Q: What does r2SCAN+rVV10 give for the band of the O-H stretch of weakly hydrogen-bonded OH bonded to In and Si (one mode per cell) at the reacting site before the step In-O-H* + HfCl4 → In-O-HfCl3* + HCl (earlier: InMe3 binds at O-H and loses Me as CH4, then H2O replaces the grafted group's Me with OH, releasing CH4 (twice)) on α-cristobalite SiO2(101) surface with 4.9 single silanol groups per nm² (1.6 nm² cell) (remark: not checked against measurements)?
A: The infrared intensity (per cell, field normal to the surface) is 1.2 km/mol.